Calculated properties

[PET-OMat-S (machine-learned potential)] BaHfAs2 [C2/m, no. 12]: mean atomic volume = 27.0 Å^3/atom
[DFT-LDA] ordered In0.75Al0.25Sb [R3m, no. 160], Cd_In (site 3 of 3), 16.7% Cd-doped: calculated gap between the highest occupied and lowest unoccupied levels = 0.000 eV
[HISS+SOC] AuNiSb [F-43m, no. 216]: mean density of states in a window of roughly ±0.2 eV centred on EF = 0.366 states/eV per atom, average band velocity magnitude at EF = 11.07 10⁵ m/s
[HISS] (11-20) ordered Sn0.2Ge0.8Se0.8Te0.2 surface [R3m, no. 160], 4.0 Å thick film (remark: doubtful: it includes the strain energy of another functional's geometry): surface energy γ = 0.15 J m⁻²
[r2SCAN meta-GGA] (11-20) Ti2Cr2CN3 surface [R-3m, no. 166], 5.9 Å thick film: calculated energy band gap = 0.00 eV
[WC] Mg8SiGe3 [Pm-3m], Bi substituting for Ge, 1 in 6: calculated gap between the highest occupied and lowest unoccupied levels = 0.000 eV
[r2SCAN+D3(BJ)+SOC] ordered Mg0.25Cd0.75Se0.25Te0.75 [Amm2, no. 38], As_Se, sublattice concentration 1/4 (remark: doubtful: it includes the strain energy of another functional's geometry): substitution energy = 2.03 eV
[DFT (PBEsol)] (110) RuCo2GeSi2 surface [P4mm, no. 99], 6.1 Å thick film: surface energy γ = 1.21 J m⁻²
[PET-MAD-S 1.6 (machine-learned potential)] CaMgCu [P21/c, no. 14]: softest optical mode frequency at q = 0 (negative if unstable) = 77.02 1/cm
[DFT (PBEsol)] Nb14WFe [P4/mmm, no. 123], neutral Fe_Nb (site 2 of 5), relative to the pure elements, supercell of 32 atoms: defect formation energy = -0.09 eV
[r2SCAN+SOC] (11-20) Hf4AuZnN2 surface [P-6m2, no. 187], 6.4 Å thick film (remark: doubtful: it includes the strain energy of another functional's geometry): surface energy γ = 1.93 J m⁻²
[SevenNet-l3i5 (machine-learned potential)] CuAl2-type Ta2Ni, As_Ni, sublattice concentration 1/8: substitution energy = -0.51 eV
[r2SCAN meta-GGA] Ti5Al2N3 [R-3m, no. 166], neutral Ti_i, cell size N_atoms = 40: mean density of states in a window of roughly ±0.4 eV centred on EF = 0.464 states/eV per atom
[r2SCAN meta-GGA] PtNiSi [P4/nmm, no. 129], In_Si, sublattice concentration 1/8: unit-cell edge length a = 3.574 angstrom, c = 6.122 angstrom, mean dopant-site bond length (CN = 9) = 2.623 angstrom, relative change in volume per atom = 3.134 %
[DFT (PBEsol)] (100) YAgS2 surface [P2/m, no. 10], 6.5 Å thick film: calculated energy band gap = 1.83 eV
[r2SCAN meta-GGA] LaBi2Sc3O9 [Cm, no. 8]: average distance between Bi and its 7 nearest neighbours = 2.470 angstrom
[r2SCAN+D3(BJ)-ATM] Ca2Ir4ZnGe3 [C222, no. 21]: mean density of states in a window of roughly ±0.4 eV centred on EF = 0.352 states/eV per atom
[HISS] Sc3Se2S [Immm], (001) surface, 17.1 Å film (remark: doubtful: it includes the strain energy of another functional's geometry): surface energy γ = 0.69 J m⁻²
[v2-sregTM] Ca2Cu3O5 [Cmmm, no. 65]: mean density of states in a window of roughly ±0.2 eV centred on EF = 0.300 states/eV per atom
[r2SCAN meta-GGA] (110) Sc3CoZn2 surface [P4/mmm, no. 123], 4.5 Å thick film: mean density of states in a window of roughly ±0.2 eV centred on EF = 0.694 states/eV per atom, spin polarization near the Fermi level = 31.85 %, maximum atom-resolved spin moment = 1.239 μ_B
[DFT-LDA] Zr5In3 [P63/mcm], neutral Zr interstitial, 32-atom cell, Zr-rich (remark: doubtful: it includes the strain energy of another functional's geometry): defect formation energy = 0.35 eV
[PBEsol+SOC] D03 Fe3Ga [Fm-3m], Ge substituting for Fe (next to 8 Fe), 16.7% Ge: mean density of states in a window of roughly ±0.4 eV centred on EF = 0.945 states/eV per atom, net spin magnetization integrated over the cell = 2.649 μ_B, maximum atom-resolved spin moment = 2.279 μ_B, magnitude of the largest atomic orbital magnetic moment = 0.052 μ_B
[MACE-MPA-0 (machine-learned potential)] Cu2MoTe4 [I-4], neutral Cu vacancy, 35-atom cell, from the pure elements (remark: doubtful: it includes the strain energy of another functional's geometry): defect formation energy = 0.71 eV
[SevenNet-0 (machine-learned potential)] MgScNb2N4 [P2/m, no. 10], neutral V_Sc, relative to the pure elements, supercell of 32 atoms: defect formation energy = 4.19 eV